Simulation summary

At the vdW-DF-cx level, the (100) TiSi surface [#65] (7.3 Å thick) shows a work function of 3.66 eV.